{"formula": "In2C3N6", "sg": "C2/m", "case": "+3% uniaxial strain along [100]", "xc": "HSE06", "average volume per atom [Å³/atom]": 11.8}
{"formula": "RbK2InCl4", "sg": "P2/m", "case": "-0.75% biaxial strain in the (001) plane", "xc": "PET-OMat-S (machine-learned potential)", "average volume per atom [Å³/atom]": 33.8}